DFT results

MgSnCl₆ [R-3]
functional: SevenNet-l3i5 (machine-learned potential)
bulk modulus: 26 GPa

RuZr [R-3m]
functional: PBEsol
bulk modulus: 200 GPa